First-principles data

Within r2SCAN, H_i[0] in Mo2WNbSe8 (space group Cm) (pure-element reservoirs, 24-atom supercell) (remark: doubtful: it includes the strain energy of another functional's geometry) is found to have a formation energy of 0.7 eV.
Within PBEsol, V_Se[0] in Au2BaSiSe4 (space group I222) (pure-element reservoirs, 32-atom supercell) is found to have a formation energy of 1.3 eV.
V_Ce[0] in Ru2CeGe2 (space group I4/mmm) (pure-element reservoirs, 25-atom supercell) was studied in r2SCAN (remark: doubtful: it includes the strain energy of another functional's geometry), where its formation energy equals 4.9 eV.
V_Cu[0] (site 3 of 5) in Cu15Ni (space group P-6m2) (in the copper-rich limit, using a cell of 48 atoms) was studied in HSE06 (remark: doubtful: it includes the strain energy of another functional's geometry), where its formation energy equals 1.2 eV.
V_Sr[0] in Ba2SrNBi (space group P4/mmm) (pure-element reservoirs, 30-atom supercell) was studied in r2SCAN+D3(BJ)-ATM (remark: doubtful), where its formation energy equals 2.3 eV.
Bi_Au[0] in Bi6AuPd (space group R-3) (pure-element reservoirs, 32-atom supercell) was studied in HSE06 (remark: doubtful: it includes the strain energy of another functional's geometry), where its formation energy equals 0.6 eV.
V_K[0] (site 2 of 2) in SnK2TeO6 (space group R3) (pure-element reservoirs, 40-atom supercell) was studied in HSE06 (remark: doubtful: it includes the strain energy of another functional's geometry), where its formation energy equals 5.4 eV.
O_i[0] in SnTiS3Se (space group P3m1) (pure-element reservoirs, 36-atom supercell) was studied in r2SCAN+D3(BJ), where its formation energy equals -1.0 eV.